Simulation summary

Within HSE06, trigonal Sc$_2$Ge$_2$S$_5$ (No. 164) is found to have a calculated band gap of 1.38 eV.
Within PBEsol, monoclinic LaTaO$_4$ (001) (3.8 Å thick) is found to have a calculated band gap of 4.27 eV.